Crystal, Symmetry, Case, Method, Result
rhombohedral F2HLi, "R-3m, No. 166", "neutral F vacancy, -2% biaxial strain in the (0001) plane of the ordered structure, 32-atom supercell", DFT (PBE), average outward movement of the atoms coordinating the defect site -0.521 Å; displacement d_max of the most displaced host atom 0.521 Å
Bi2GeSb2Se8Sn, -, nanosheet, MACE-MPA-0 (machine-learned potential), E_form -0.31 eV per atom